Simulation summary

* Mg at the Ru(0001)/TiN(111) coincidence interface with N-terminated TiN, Γ = 1/1.01 atoms/nm², 16:13 interface supercell, twisted by 13.9°, TiN lattice strained 0.3% and 0.3%: DFT-r2SCAN (remark: not checked against measurements; an idealized interface, with no sites tried inside the TiN) solute free-surface segregation energy, TiN fracture surface vs bulk Ru substitutional site (negative if favourable) -3.32 eV